Calculated properties

## surface reaction CoH(PF3)4* → Co(PF3)4* + H* on silicon-terminated CoSi2(111) precovered with 2.7 N(CH3)2/nm², lateral cell area: 1.49 nm²
RPBE//rev-vdW-DF2 results
energy of the transition state relative to the gas-phase reactant: 1.09 eV
energy of the transition state less that on the clean surface, both relative to the gas: -0.50 eV

## CH3CH2OH* dissociation to CH3CH2O* + H* on CO/Mo(110) with 10.7 CO species/nm², lateral cell area: 1.12 nm²
optB88-vdW//rev-vdW-DF2 results
remark: the same calculation in rev-vdW-DF2 missed its lab check on clean surfaces' barriers; any barrier to entering the layer is left out
energy of the transition state relative to the gas-phase reactant: 0.04 eV

## the reaction Ni(iPr-amd)2* → Ni(CH3CH(CH3)NC(CH3)NC(CH3)CH3)(iPr-amd)* + H* on Al/Ni-terminated NiAl(110) precovered with 8.5 H per nm², 1.64 nm² cell, iPr-amd: N,N'-diisopropylacetamidinate
RPBE//rev-vdW-DF2 results
remark: the barrier may be far too high, as the path may not begin at the reactant's lowest pose; the surface itself rearranges; any barrier to entering the layer is left out
energy of the transition state relative to the gas-phase reactant: 2.21 eV

## reaction Ru(cymene)(tmm)* → Ru(cymene)* + tmm* on Ru(0001) precovered with 3.8 NH per nm², 1.59 nm² cell, cymene: p-cymene, tmm: trimethylenemethane
RPBE//rev-vdW-DF2 results
remark: the path may rise further; only an estimate, as no saddle converged
energy of the transition state relative to the gas-phase reactant: 2.88 eV

## reaction Rh(C2H4)2(acac)* → Rh(C2H4)(acac)* + C2H4* on Rh(111) precovered with 11.4 Al per nm², 1.57 nm² cell, acac: acetylacetonate
RPBE//rev-vdW-DF2 results
remark: the layer has a lower arrangement that the search missed; the barrier may be far too high, as the path may not begin at the reactant's lowest pose; the surface itself rearranges; the search may have missed a lower arrangement of the layer
energy of the transition state relative to the gas-phase reactant: -1.32 eV

## surface reaction SiH3Cl* → SiH2Cl* + H* on silicon-terminated TaSi2(10-12) precovered with 7.9 CH3O/nm², lateral cell area: 1.53 nm²
RPBE//rev-vdW-DF2 results
remark: the layer has a lower arrangement that the search missed; the saddle has no imaginary mode on a rigid slab; the surface itself rearranges; the search may have missed a lower arrangement of the layer; may include a further rebuilding of the surface; any barrier to entering the layer is left out; the saddle is mainly another motion than the bond's breaking
energy of the transition state relative to the gas-phase reactant: 1.09 eV

## reaction Sc(MeCp)3* → Sc(cyclo[C(CH2)CHCHCHCH])(MeCp)2* + H* on Al/Sc-terminated Al3Sc(111) precovered with 2.0 (MeCp) per nm², lateral cell area: 2.03 nm²
r2SCAN+rVV10//rev-vdW-DF2 results
remark: the same calculation in rev-vdW-DF2 missed its lab check on clean surfaces' barriers; the surface itself rearranges; any barrier to entering the layer is left out
energy of the transition state relative to the gas-phase reactant: 0.01 eV

## the reaction RuF5* → RuF4* + F* on Ru/Si-terminated CsCl-type RuSi(110) precovered with 7.2 CH3 per nm², 0.97 nm² cell
rev-vdW-DF2 results
remark: this method missed its lab check on clean surfaces' barriers; the saddle has no imaginary mode on a rigid slab; the surface itself rearranges; the layer rearranges into a higher form than its reference, and a lower one may exist; the saddle is mainly another motion than the bond's breaking
energy of the transition state relative to the gas-phase reactant: -2.23 eV
energy of the transition state less that on the clean surface, both relative to the gas: 1.37 eV

## surface reaction AlH(CH3)2(ads) → Al(CH3)2(ads) + H(ads) on Al/Co-terminated CoAl(110) initially covered with CH3 at 6.6 per nm², lateral cell area: 0.91 nm²
rev-vdW-DF2 results
remark: this method missed its lab check on clean surfaces' barriers
energy of the transition state relative to the gas-phase reactant: -1.63 eV
energy of the transition state less that on the clean surface, both relative to the gas: 0.90 eV

## reaction CH4* → CH3* + H* on Si-terminated C54-TiSi2(111) precovered with 10.3 CH3 per nm², lateral cell area: 1.36 nm²
r2SCAN+rVV10//rev-vdW-DF2 results
remark: the same calculation in rev-vdW-DF2 missed its lab check on clean surfaces' barriers; the layer has a lower arrangement that the search missed; the barrier may be too high, as the path starts above the reactants' lowest state; the surface itself rearranges; counts from the reactant's rearranged layer; the top may be too high, as its layer is in a higher form than the reactant's; may include a further rebuilding of the surface
energy of the transition state relative to the gas-phase reactant: 3.19 eV
energy of the transition state less that on the clean surface, both relative to the gas: 1.88 eV

## Ir(acac)3* decomposition to Ir(CH3C(O)CHC(CH2)O)(acac)2* and H* over Ir(100), acac: acetylacetonate
RPBE//rev-vdW-DF2 results
energy of the transition state relative to the gas-phase reactant: 1.15 eV

## HCN* → CH* + N* on Cl-precovered, Si-terminated NbSi2(10-12) (3.9 Cl/nm²), lateral cell area: 1.53 nm²
optB88-vdW//rev-vdW-DF2 results
remark: the same calculation in rev-vdW-DF2 missed its lab check on clean surfaces' barriers; the barrier may be far too high, as the path may not begin at the reactant's lowest pose; any barrier to entering the layer is left out
energy of the transition state relative to the gas-phase reactant: -0.94 eV